Relaxed structures from a DFT study of the N vacancy at the threading edge (a-type) dislocation in GaN (P63mc)

They can include metastable forms and reference structures, such as a clean host or a free molecule. Learned potentials proposed many of the starting structures, and made any amorphous part.

The defect in the dipole's cell (Ga340N339, charge -1), relaxed in r2SCAN:
679
Lattice="27.1075 0 -0.0001 1.6682 27.6389 -0.0003 0 0 10.3674" pbc="T T T"
Ga 19.435 0.175 0.002
Ga 22.785 0.173 0.006
Ga 26.193 0.336 0.011
Ga 16.037 0.352 0
Ga 2.494 0.523 0.006
Ga 12.638 0.555 0.001
Ga 5.893 0.691 0.004
Ga 9.255 0.708 0.002
Ga 21.123 2.888 0.001
Ga 24.44 2.928 0.002
Ga 17.811 2.951 -0.001
Ga 0.702 3.074 0.004
Ga 4.119 3.274 0.003
Ga 7.582 3.467 0.002
Ga 27.413 8.507 0
Ga 3.343 8.714 0.001
Ga 22.758 16.673 0.003
Ga 4.572 17.328 0.002
Ga 13.801 17.26 -0.001
Ga 7.656 17.405 0.001
Ga 10.744 17.38 0.001
Ga 26.948 19.849 0.026
Ga 2.934 20.033 0.009
Ga 15.445 19.992 -0.001
Ga 6.064 20.142 0.004
Ga 12.344 20.116 0.002
Ga 9.209 20.169 0.003
Ga 28.217 22.672 0.007
Ga 4.356 22.825 0.004
Ga 7.604 22.903 0.002
Ga 10.84 22.898 0
Ga 22.773 25.02 0.019
Ga 19.287 25.219 0
Ga 26.267 25.252 0.027
Ga 2.554 25.423 0.008
Ga 15.886 25.432 -0.001
Ga 5.914 25.576 0.004
Ga 9.233 25.636 0.002
Ga 12.543 25.584 0
Ga 25.121 22.59 0.115
N 21.169 8.387 1.947
N 24.302 8.401 1.946
N 18.048 8.463 1.947
N 27.416 8.513 1.947
N 14.962 8.614 1.946
N 3.35 8.728 1.942
N 11.951 8.83 1.934
N 6.183 9.135 1.898
N 9.136 9.21 1.887
N 19.667 11.22 1.938
N 22.723 11.167 1.934
N 25.777 11.244 1.935
N 16.64 11.373 1.94
N 1.675 11.451 1.937
N 13.648 11.576 1.938
N 4.609 11.765 1.927
N 10.712 11.845 1.923
N 7.65 11.926 1.921
N 21.219 13.97 1.923
N 24.238 13.962 1.913
N 18.221 14.131 1.932
N 27.226 14.176 1.928
N 15.236 14.337 1.938
N 3.082 14.454 1.935
N 12.254 14.547 1.935
N 6.117 14.625 1.934
N 9.201 14.654 1.934
N 22.753 16.724 1.917
N 19.792 16.86 1.907
N 25.7 16.882 1.913
N 16.821 17.097 1.935
N 1.541 17.163 1.93
N 4.573 17.34 1.94
N 13.811 17.279 1.939
N 7.659 17.414 1.941
N 10.752 17.392 1.941
N 21.539 19.529 1.892
N 18.526 19.827 1.935
N 26.896 19.831 1.95
N 2.918 20.033 1.947
N 15.454 20.002 1.942
N 6.062 20.142 1.949
N 12.348 20.121 1.947
N 9.211 20.171 1.948
N 24.937 22.392 1.935
N 20.538 22.462 1.897
N 28.205 22.641 1.95
N 17.285 22.66 1.938
N 19.431 0.147 1.973
N 22.778 0.137 1.974
N 16.03 0.328 1.965
N 26.184 0.293 1.974
N 2.493 0.489 1.969
N 12.636 0.528 1.965
N 5.894 0.67 1.972
N 9.253 0.69 1.972
N 17.81 2.93 1.965
N 21.121 2.868 1.965
N 24.435 2.902 1.967
N 0.701 3.041 1.968
N 14.446 3.093 1.963
N 4.119 3.241 1.972
N 11.038 3.296 1.968
N 7.582 3.457 1.983
N 19.518 5.633 1.958
N 22.766 5.612 1.958
N 16.255 5.731 1.959
N 26.036 5.673 1.961
N 2.253 5.825 1.966
N 12.94 5.905 1.962
N 5.67 6.095 1.978
N 9.525 6.185 1.972
N 4.361 22.81 1.956
N 14.06 22.807 1.95
N 7.606 22.893 1.956
N 10.836 22.891 1.955
N 22.738 24.968 1.991
N 19.262 25.205 1.964
N 26.242 25.176 1.986
N 2.555 25.389 1.967
N 15.875 25.412 1.959
N 5.917 25.555 1.965
N 9.233 25.619 1.964
N 12.54 25.567 1.962
Ga 19.458 2.004 2.594
Ga 22.781 1.991 2.597
Ga 26.148 2.128 2.6
Ga 16.093 2.167 2.593
Ga 2.446 2.322 2.6
Ga 12.7 2.368 2.595
Ga 5.878 2.523 2.602
Ga 9.283 2.548 2.599
Ga 21.137 4.713 2.593
Ga 24.412 4.745 2.594
Ga 17.865 4.776 2.591
Ga 0.623 4.874 2.596
Ga 14.554 4.93 2.591
Ga 4.011 5.071 2.602
Ga 11.163 5.135 2.595
Ga 7.557 5.316 2.639
Ga 19.586 7.476 2.592
Ga 22.741 7.454 2.592
Ga 25.896 7.513 2.593
Ga 1.912 7.649 2.596
Ga 16.452 7.573 2.592
Ga 13.36 7.726 2.592
Ga 4.947 7.861 2.599
Ga 10.365 7.935 2.592
Ga 21.184 10.225 2.588
Ga 24.273 10.239 2.588
Ga 18.11 10.305 2.59
Ga 27.341 10.353 2.591
Ga 15.077 10.459 2.59
Ga 3.244 10.57 2.591
Ga 12.084 10.667 2.587
Ga 6.167 10.934 2.592
Ga 9.165 10.991 2.588
Ga 22.732 12.996 2.58
Ga 19.682 13.054 2.584
Ga 25.787 13.077 2.581
Ga 16.67 13.216 2.586
Ga 1.675 13.294 2.585
Ga 13.68 13.419 2.587
Ga 4.639 13.582 2.592
Ga 7.663 13.725 2.592
Ga 10.701 13.653 2.591
Ga 21.247 15.796 2.568
Ga 24.275 15.782 2.551
Ga 18.246 15.966 2.582
Ga 27.238 16.02 2.577
Ga 15.261 16.181 2.586
Ga 3.096 16.286 2.592
Ga 6.129 16.444 2.593
Ga 12.252 16.372 2.591
Ga 9.198 16.471 2.593
Ga 23.077 18.561 2.57
Ga 19.933 18.661 2.565
Ga 25.425 18.746 2.59
Ga 16.928 18.936 2.584
Ga 1.409 18.991 2.585
Ga 13.866 19.111 2.588
Ga 4.514 19.168 2.591
Ga 7.64 19.242 2.592
Ga 10.765 19.22 2.591
Ga 26.6 21.648 2.611
Ga 18.797 21.65 2.58
Ga 15.623 21.832 2.582
Ga 2.763 21.859 2.594
Ga 6 21.973 2.591
Ga 9.217 22.003 2.59
Ga 12.424 21.953 2.587
Ga 24.551 24.125 2.639
Ga 20.924 24.265 2.593
Ga 17.507 24.482 2.586
Ga 28.005 24.455 2.599
Ga 4.269 24.638 2.594
Ga 14.168 24.64 2.588
Ga 7.585 24.728 2.593
Ga 10.872 24.727 2.591
Ga 22.777 26.856 2.601
Ga 19.356 27.044 2.59
Ga 26.181 27.002 2.609
Ga 2.492 27.216 2.599
Ga 15.955 27.247 2.591
Ga 5.891 27.393 2.596
Ga 12.58 27.411 2.592
Ga 9.242 27.464 2.595
Ga 7.681 8.434 2.72
Ga 21.696 21.215 2.706
N 19.589 7.473 4.539
N 22.74 7.452 4.54
N 25.891 7.51 4.539
N 1.899 7.64 4.536
N 16.461 7.565 4.537
N 13.384 7.712 4.531
N 4.922 7.838 4.528
N 10.406 7.907 4.519
N 7.692 8.142 4.516
N 21.181 10.211 4.53
N 24.277 10.225 4.53
N 18.104 10.287 4.532
N 27.352 10.333 4.531
N 15.071 10.436 4.532
N 3.26 10.545 4.53
N 12.079 10.646 4.527
N 6.188 10.885 4.511
N 9.155 10.951 4.504
N 19.669 13.03 4.521
N 22.733 12.976 4.517
N 25.803 13.05 4.519
N 16.652 13.187 4.528
N 1.702 13.262 4.526
N 13.664 13.394 4.53
N 4.665 13.55 4.524
N 10.69 13.629 4.522
N 7.67 13.7 4.52
N 24.288 15.75 4.48
N 21.22 15.763 4.494
N 18.219 15.931 4.521
N 27.271 15.977 4.514
N 15.243 16.155 4.53
N 3.125 16.253 4.53
N 6.145 16.424 4.53
N 12.24 16.352 4.531
N 9.198 16.455 4.53
N 22.847 18.514 4.548
N 19.825 18.632 4.483
N 16.888 18.915 4.527
N 1.521 18.965 4.519
N 13.849 19.097 4.535
N 4.558 19.155 4.535
N 7.655 19.233 4.538
N 10.764 19.21 4.537
N 21.774 21.273 4.518
N 18.778 21.656 4.539
N 26.743 21.668 4.539
N 15.611 21.834 4.541
N 2.81 21.87 4.549
N 6.018 21.981 4.547
N 9.223 22.008 4.547
N 12.421 21.956 4.545
N 19.456 2.026 4.559
N 22.784 2.014 4.562
N 16.091 2.198 4.555
N 26.148 2.156 4.561
N 2.45 2.36 4.562
N 12.7 2.399 4.559
N 5.884 2.55 4.571
N 9.283 2.571 4.569
N 21.137 4.726 4.551
N 17.867 4.79 4.55
N 24.412 4.761 4.552
N 0.619 4.896 4.554
N 14.561 4.949 4.551
N 4.011 5.1 4.564
N 11.17 5.159 4.559
N 7.573 5.328 4.595
N 25.667 18.689 4.566
N 24.533 24.145 4.593
N 20.908 24.294 4.562
N 17.503 24.506 4.553
N 28.018 24.507 4.561
N 4.278 24.67 4.557
N 7.591 24.749 4.555
N 10.874 24.744 4.553
N 14.167 24.659 4.552
N 22.774 26.879 4.573
N 26.177 27.024 4.571
N 19.35 27.083 4.557
N 2.499 27.261 4.561
N 15.952 27.28 4.555
N 5.898 27.426 4.562
N 12.579 27.436 4.559
N 9.245 27.488 4.561
Ga 22.772 16.706 5.106
Ga 25.697 16.883 5.141
Ga 21.387 19.528 5.121
Ga 19.437 0.167 5.184
Ga 22.786 0.153 5.189
Ga 26.178 0.309 5.19
Ga 16.031 0.361 5.185
Ga 2.491 0.522 5.189
Ga 12.635 0.559 5.185
Ga 5.893 0.692 5.188
Ga 9.253 0.71 5.186
Ga 21.125 2.882 5.184
Ga 24.438 2.921 5.186
Ga 17.812 2.95 5.182
Ga 0.697 3.066 5.186
Ga 14.448 3.121 5.181
Ga 4.118 3.273 5.187
Ga 11.038 3.329 5.182
Ga 7.582 3.467 5.186
Ga 19.521 5.639 5.18
Ga 22.766 5.62 5.181
Ga 16.262 5.739 5.177
Ga 26.032 5.685 5.181
Ga 2.245 5.837 5.179
Ga 12.947 5.914 5.171
Ga 5.669 6.117 5.175
Ga 9.514 6.22 5.167
Ga 21.17 8.383 5.18
Ga 24.301 8.398 5.181
Ga 18.051 8.454 5.18
Ga 27.413 8.504 5.183
Ga 14.969 8.596 5.181
Ga 3.344 8.709 5.185
Ga 11.964 8.807 5.179
Ga 6.221 9.079 5.167
Ga 9.115 9.157 5.159
Ga 19.665 11.206 5.177
Ga 22.727 11.16 5.176
Ga 25.786 11.234 5.178
Ga 1.686 11.433 5.18
Ga 16.634 11.351 5.179
Ga 13.643 11.552 5.179
Ga 4.631 11.737 5.178
Ga 10.697 11.818 5.177
Ga 7.654 11.902 5.177
Ga 21.22 13.959 5.166
Ga 24.251 13.964 5.167
Ga 18.21 14.103 5.174
Ga 27.241 14.162 5.172
Ga 15.224 14.311 5.178
Ga 3.099 14.43 5.179
Ga 12.24 14.524 5.181
Ga 6.126 14.609 5.181
Ga 9.196 14.638 5.181
Ga 19.784 16.832 5.167
Ga 1.548 17.144 5.177
Ga 16.81 17.071 5.174
Ga 4.581 17.327 5.183
Ga 13.8 17.259 5.181
Ga 7.659 17.405 5.184
Ga 10.745 17.38 5.184
Ga 18.481 19.812 5.162
Ga 27.036 19.853 5.151
Ga 2.962 20.035 5.181
Ga 15.436 19.992 5.178
Ga 6.076 20.144 5.185
Ga 12.341 20.116 5.183
Ga 9.212 20.17 5.185
Ga 20.516 22.469 5.171
Ga 17.271 22.67 5.176
Ga 28.224 22.67 5.19
Ga 4.37 22.828 5.187
Ga 14.055 22.817 5.182
Ga 7.608 22.906 5.186
Ga 10.835 22.9 5.184
Ga 22.778 24.975 5.194
Ga 26.215 25.146 5.199
Ga 19.266 25.243 5.184
Ga 2.548 25.421 5.19
Ga 15.875 25.442 5.183
Ga 5.915 25.579 5.187
Ga 9.232 25.638 5.186
Ga 12.538 25.588 5.184
Ga 24.173 19.818 5.259
Ga 24.864 22.177 5.273
N 22.723 16.572 7.023
N 21.315 19.506 7.037
N 16.031 0.327 7.15
N 12.636 0.528 7.15
N 17.81 2.931 7.148
N 21.12 2.87 7.148
N 14.446 3.092 7.147
N 19.517 5.632 7.141
N 22.765 5.611 7.142
N 16.254 5.73 7.143
N 26.037 5.673 7.144
N 2.255 5.826 7.149
N 12.939 5.904 7.146
N 21.168 8.383 7.13
N 24.302 8.399 7.13
N 18.045 8.458 7.13
N 27.417 8.511 7.13
N 14.961 8.612 7.129
N 3.351 8.728 7.125
N 11.951 8.829 7.118
N 6.183 9.135 7.081
N 9.136 9.21 7.071
N 19.661 11.206 7.119
N 22.723 11.159 7.116
N 25.779 11.238 7.118
N 1.676 11.449 7.121
N 16.637 11.368 7.124
N 13.647 11.574 7.121
N 4.609 11.765 7.11
N 10.712 11.845 7.106
N 7.65 11.925 7.104
N 21.202 13.933 7.1
N 24.241 13.95 7.1
N 18.213 14.119 7.115
N 27.229 14.167 7.113
N 15.232 14.334 7.121
N 3.082 14.452 7.117
N 12.252 14.546 7.119
N 6.118 14.624 7.117
N 9.2 14.653 7.118
N 19.773 16.844 7.106
N 25.692 16.836 7.081
N 16.807 17.094 7.118
N 1.539 17.167 7.121
N 4.577 17.34 7.124
N 13.804 17.279 7.123
N 7.66 17.414 7.126
N 10.75 17.392 7.125
N 18.443 19.833 7.109
N 27.043 19.876 7.097
N 2.972 20.043 7.127
N 15.421 20.008 7.122
N 6.08 20.146 7.131
N 12.338 20.124 7.129
N 9.214 20.173 7.131
N 20.542 22.451 7.136
N 17.283 22.662 7.135
N 28.234 22.661 7.147
N 4.375 22.818 7.142
N 14.058 22.81 7.137
N 7.611 22.897 7.141
N 10.837 22.893 7.139
N 15.876 25.413 7.144
N 5.92 25.559 7.149
N 9.235 25.621 7.148
N 12.54 25.569 7.146
N 19.431 0.15 7.155
N 22.778 0.144 7.159
N 26.193 0.307 7.154
N 2.496 0.494 7.153
N 5.895 0.672 7.156
N 9.254 0.691 7.155
N 24.436 2.904 7.151
N 0.704 3.045 7.151
N 4.121 3.242 7.155
N 11.038 3.296 7.152
N 7.582 3.458 7.167
N 5.671 6.095 7.162
N 9.524 6.184 7.156
N 24.981 22.461 7.173
N 22.748 24.978 7.171
N 19.268 25.202 7.152
N 26.264 25.211 7.16
N 2.563 25.4 7.151
N 24.078 19.547 7.334
Ga 22.674 18.323 7.624
Ga 25.716 18.651 7.667
Ga 26.61 21.682 7.733
Ga 19.457 2.006 7.776
Ga 22.78 1.996 7.778
Ga 26.152 2.137 7.78
Ga 16.094 2.167 7.777
Ga 2.448 2.326 7.784
Ga 12.7 2.368 7.779
Ga 5.88 2.524 7.786
Ga 9.284 2.549 7.783
Ga 21.136 4.714 7.776
Ga 24.412 4.746 7.777
Ga 17.865 4.776 7.775
Ga 0.625 4.877 7.779
Ga 14.554 4.929 7.774
Ga 4.012 5.072 7.786
Ga 11.163 5.134 7.779
Ga 7.558 5.316 7.822
Ga 19.585 7.474 7.775
Ga 22.741 7.453 7.775
Ga 25.897 7.512 7.777
Ga 1.913 7.649 7.78
Ga 16.45 7.57 7.776
Ga 13.359 7.725 7.776
Ga 4.947 7.862 7.783
Ga 10.364 7.935 7.776
Ga 21.182 10.22 7.772
Ga 24.274 10.235 7.772
Ga 18.105 10.297 7.774
Ga 27.343 10.35 7.775
Ga 15.074 10.456 7.774
Ga 3.246 10.568 7.775
Ga 12.082 10.666 7.771
Ga 6.167 10.933 7.776
Ga 9.164 10.99 7.772
Ga 19.667 13.032 7.768
Ga 22.73 12.984 7.761
Ga 25.789 13.067 7.765
Ga 16.662 13.209 7.771
Ga 1.679 13.289 7.771
Ga 13.676 13.416 7.771
Ga 4.64 13.581 7.775
Ga 7.663 13.723 7.775
Ga 10.7 13.652 7.775
Ga 21.203 15.733 7.761
Ga 24.267 15.758 7.756
Ga 18.221 15.95 7.763
Ga 27.249 15.999 7.766
Ga 15.25 16.177 7.77
Ga 3.1 16.283 7.772
Ga 6.131 16.442 7.776
Ga 12.247 16.37 7.774
Ga 9.198 16.47 7.776
Ga 19.798 18.655 7.772
Ga 16.876 18.936 7.767
Ga 1.489 19.01 7.78
Ga 13.847 19.112 7.773
Ga 4.544 19.168 7.777
Ga 7.649 19.241 7.777
Ga 10.762 19.22 7.776
Ga 21.787 21.164 7.773
Ga 18.803 21.639 7.762
Ga 15.622 21.833 7.768
Ga 2.779 21.867 7.768
Ga 6.007 21.975 7.775
Ga 9.219 22.004 7.775
Ga 12.423 21.954 7.773
Ga 24.601 24.175 7.766
Ga 20.945 24.264 7.772
Ga 17.511 24.483 7.77
Ga 28.01 24.472 7.769
Ga 4.273 24.644 7.776
Ga 14.169 24.642 7.772
Ga 7.587 24.731 7.776
Ga 10.873 24.729 7.775
Ga 22.777 26.861 7.775
Ga 19.359 27.042 7.775
Ga 26.192 27.026 7.773
Ga 2.496 27.224 7.78
Ga 15.956 27.246 7.776
Ga 5.893 27.396 7.78
Ga 12.58 27.412 7.777
Ga 9.243 27.465 7.779
Ga 7.68 8.434 7.904
Ga 23.99 19.751 9.331
N 22.716 18.368 9.572
N 25.607 18.747 9.65
N 22.131 21.189 9.638
N 19.454 2.03 9.743
N 22.784 2.026 9.744
N 16.094 2.191 9.739
N 26.155 2.172 9.743
N 2.451 2.362 9.747
N 12.702 2.395 9.743
N 21.137 4.729 9.735
N 17.866 4.791 9.734
N 24.413 4.766 9.736
N 0.622 4.902 9.738
N 14.561 4.946 9.735
N 4.012 5.102 9.748
N 11.171 5.157 9.743
N 19.588 7.473 9.723
N 22.74 7.454 9.723
N 25.892 7.513 9.723
N 1.9 7.643 9.72
N 16.46 7.564 9.721
N 13.384 7.711 9.715
N 4.921 7.84 9.712
N 10.406 7.906 9.703
N 7.691 8.144 9.7
N 21.18 10.211 9.714
N 24.278 10.226 9.714
N 18.102 10.285 9.716
N 27.351 10.336 9.715
N 15.071 10.436 9.716
N 3.256 10.552 9.715
N 12.078 10.646 9.711
N 6.186 10.887 9.695
N 9.154 10.951 9.688
N 19.664 13.024 9.706
N 22.732 12.973 9.699
N 25.803 13.054 9.702
N 16.652 13.189 9.712
N 1.69 13.279 9.712
N 13.664 13.395 9.714
N 4.659 13.555 9.708
N 10.689 13.63 9.707
N 7.668 13.702 9.704
N 21.218 15.743 9.691
N 24.276 15.756 9.683
N 18.219 15.935 9.702
N 27.23 16.018 9.702
N 15.244 16.157 9.714
N 3.11 16.262 9.711
N 6.138 16.427 9.714
N 12.24 16.353 9.715
N 9.196 16.456 9.714
N 19.843 18.656 9.704
N 16.899 18.92 9.715
N 1.458 18.991 9.728
N 13.855 19.099 9.721
N 4.536 19.158 9.724
N 7.648 19.234 9.724
N 10.763 19.212 9.723
N 18.899 21.638 9.72
N 26.64 21.666 9.72
N 15.652 21.832 9.728
N 2.778 21.867 9.73
N 6.006 21.979 9.732
N 9.223 22.007 9.731
N 12.434 21.956 9.73
N 20.961 24.265 9.743
N 17.524 24.495 9.736
N 28.013 24.508 9.744
N 4.276 24.667 9.741
N 7.59 24.747 9.739
N 10.876 24.742 9.737
N 14.175 24.656 9.736
N 19.361 27.065 9.743
N 26.191 27.076 9.747
N 2.5 27.263 9.746
N 15.958 27.272 9.74
N 5.898 27.424 9.746
N 12.581 27.433 9.743
N 9.246 27.486 9.745
N 5.884 2.549 9.755
N 9.284 2.569 9.753
N 7.574 5.328 9.779
N 24.566 24.281 9.754
N 22.774 26.899 9.754
Ga 9.115 9.157 10.343
Ga 19.786 16.829 10.347
Ga 20.688 22.416 10.321
Ga 14.45 3.117 10.365
Ga 11.04 3.328 10.365
Ga 19.52 5.641 10.364
Ga 22.766 5.622 10.365
Ga 16.261 5.739 10.361
Ga 26.033 5.688 10.365
Ga 2.247 5.841 10.363
Ga 12.947 5.913 10.355
Ga 5.669 6.119 10.359
Ga 9.515 6.219 10.352
Ga 21.17 8.383 10.364
Ga 24.302 8.399 10.365
Ga 18.05 8.453 10.365
Ga 14.969 8.597 10.365
Ga 11.963 8.807 10.363
Ga 6.22 9.081 10.351
Ga 19.663 11.203 10.364
Ga 22.727 11.159 10.361
Ga 25.786 11.237 10.363
Ga 1.682 11.443 10.364
Ga 16.634 11.352 10.364
Ga 13.642 11.552 10.363
Ga 4.629 11.74 10.362
Ga 10.697 11.818 10.361
Ga 7.653 11.903 10.361
Ga 21.215 13.944 10.36
Ga 24.25 13.958 10.352
Ga 18.21 14.105 10.36
Ga 27.227 14.184 10.359
Ga 15.224 14.313 10.363
Ga 3.095 14.436 10.365
Ga 12.239 14.525 10.365
Ga 6.124 14.61 10.366
Ga 9.195 14.639 10.366
Ga 25.652 16.927 10.362
Ga 16.812 17.072 10.361
Ga 1.535 17.152 10.364
Ga 21.445 19.489 10.353
Ga 18.494 19.815 10.364
Ga 17.336 22.658 10.353
Ga 14.076 22.813 10.364
